Computed values

ωB97M-V/SMD//B3LYP-D4 with no outer waters run on aqueous-phase [IrCl₄(H₂O)₂], S = 1/2 state in an octahedral environment finished: E_HOMO = -9.845 eV, LUMO eigenvalue (state may have diffuse character) = -3.166 eV, solvation free energy (continuum model) = -111.6 kJ mol⁻¹, total dipole μ_tot = 10.54 D
ωB97M-V/SMD//B3LYP-D4 with no outer waters run on aqueous [Co(C3H4N2)2(H2O)4]²⁺, octahedral, quartet, ligand bound by 2 ring N, protonated at ring N ×2; ligand, in any protonation state: pyrazole finished: E_HOMO = -9.665 eV, LUMO eigenvalue (state may have diffuse character) = 0.416 eV, solvation free energy (continuum model) = -788.2 kJ mol⁻¹, μ (center-of-mass origin) = 13.63 D
ωB97M-V/SMD//B3LYP-D4 with no outer waters run on aqueous-phase [Ti(SO₄)₂(H₂O)₄], pentagonal bipyramidal, singlet, ligand bound by 3 sulfuryl O; ligand, in any protonation state: sulfate finished: E_HOMO = -10.470 eV, LUMO eigenvalue (state may have diffuse character) = -0.937 eV, solvation free energy (continuum model) = -424.3 kJ mol⁻¹, total dipole μ_tot = 30.02 D
ωB97M-V/SMD//B3LYP-D4 with no outer waters run on aqueous species In(C₂H₅O₇P₂)(OH)(H₂O)₃⁻, octahedral, singlet, ligand bound by 2 phosphoryl O, protonated at alcohol O and phosphoryl O; ligand, in any protonation state: 1-hydroxyethane-1,1-diphosphonate finished: E_HOMO = -9.473 eV, LUMO eigenvalue (state may have diffuse character) = 0.328 eV, solvation free energy (continuum model) = -381.7 kJ mol⁻¹, μ (center-of-mass origin) = 14.38 D
ωB97M-V/SMD//B3LYP-D4 with no outer waters run on [V(NH₃)(H₂O)₅]3+ in water, triplet state, octahedral geometry finished: E_HOMO = -11.248 eV, LUMO eigenvalue (state may have diffuse character) = -1.344 eV, solvation free energy (continuum model) = -1930.6 kJ mol⁻¹, μ (center-of-mass origin) = 4.13 D
ωB97M-V/SMD//B3LYP-D4 with no outer waters run on aqueous-phase [Ti(NH₂O)(OH)₃(H₂O)], roughly octahedral, singlet, ligand bound by 1 O on N and 1 amine N; ligand, in any protonation state: hydroxylamine finished: E_HOMO = -10.234 eV, LUMO eigenvalue (state may have diffuse character) = 0.691 eV, solvation free energy (continuum model) = -111.8 kJ mol⁻¹, total dipole μ_tot = 7.92 D
ωB97M-V/SMD//B3LYP-D4 with no outer waters run on aqueous [In(NH3)3(H2O)3]³⁺, octahedral, singlet finished: E_HOMO = -12.199 eV, LUMO eigenvalue (state may have diffuse character) = -0.064 eV, solvation free energy (continuum model) = -1852.5 kJ mol⁻¹, μ (center-of-mass origin) = 3.21 D
ωB97M-V/SMD//B3LYP-D4 with no outer waters run on aqueous [Ca(NH₂OH)(H₂O)₇]²⁺ ion, square antiprismatic, singlet, ligand bound by 1 O on N, protonated at amine N; ligand, in any protonation state: hydroxylamine finished: E_HOMO = -10.281 eV, LUMO eigenvalue (state may have diffuse character) = 0.331 eV, solvation free energy (continuum model) = -828.2 kJ mol⁻¹, μ (center-of-mass origin) = 5.20 D
ωB97M-V/SMD//B3LYP-D4 with no outer waters run on [TiO(C₂H₃O₂)(OH)₃(H₂O)]²⁻ dissolved in water, distorted octahedral, singlet, ligand bound by 1 carboxyl O; ligand, in any protonation state: acetate finished: E_HOMO = -9.631 eV, LUMO eigenvalue (state may have diffuse character) = 0.931 eV, solvation free energy (continuum model) = -904.6 kJ mol⁻¹, μ (center-of-mass origin) = 14.73 D
ωB97M-V/SMD//B3LYP-D4 with no outer waters run on aqueous [Cu(NO₃)(H₂O)₅]⁺ ion, octahedral, doublet, ligand bound by 1 O; ligand, in any protonation state: nitrate finished: E_HOMO = -10.658 eV, LUMO eigenvalue (state may have diffuse character) = -1.080 eV, solvation free energy (continuum model) = -400.5 kJ mol⁻¹, μ (center-of-mass origin) = 19.65 D
ωB97M-V/SMD//B3LYP-D4 with no outer waters run on aqueous [Ga(NH₂OH)(OH)(H₂O)₄]²⁺ ion, octahedral, singlet, ligand bound by 1 O on N, protonated at amine N; ligand, in any protonation state: hydroxylamine finished: E_HOMO = -11.165 eV, LUMO eigenvalue (state may have diffuse character) = 0.255 eV, solvation free energy (continuum model) = -912.9 kJ mol⁻¹, μ (center-of-mass origin) = 1.66 D
ωB97M-V/SMD//B3LYP-D4 with no outer waters run on NCS monoanion in an aqueous medium, singlet; ligand, in any protonation state: thiocyanate finished: E_HOMO = -8.146 eV, LUMO eigenvalue (state may have diffuse character) = 1.090 eV, solvation free energy (continuum model) = -224.2 kJ mol⁻¹, μ (center-of-mass origin) = 2.58 D